[r2SCAN] (100) tetragonal LaVNiP₂ surface in I4̄m2, t_film = 3.8 Å: E_vac − E_VBM = 3.94 eV
[r2SCAN+rVV10] Hf3TiS4Se4 in Pm, sheet, 2 layers: E_vac − E_VBM = 5.99 eV
[HISS] trigonal Sn₃S₅Se in P31m, sheet, 1 layer thick (remark: doubtful): E_vac − E_VBM = 7.50 eV
[r2SCAN] CdZn3S2Te2 in P3m1, (11-20) surface, 10.3 Å film: E_vac − E_VBM = 5.57 eV